| Crystal | Symmetry | Case | Functional | Remark | Surface energy [J/m2] |
|---|---|---|---|---|---|
| GaAlO3(100) surface | No. 31 | t_film = 7.7 Å | GGA-PBE | doubtful: it includes the strain energy of another functional's geometry | 1.14 |
| LaAu(110) surface | No. 221 | t_film = 5.3 Å | RPBE | doubtful: it includes the strain energy of another functional's geometry | 0.56 |
| zinc-blende CdTe | F-43m | (110) surface, 11.4 Å film | rSCAN | doubtful: it includes the strain energy of another functional's geometry | 0.27 |
| ordered AlP0.5As0.5(110) surface | No. 31 | t_film = 10.2 Å | r²SCAN | - | 0.83 |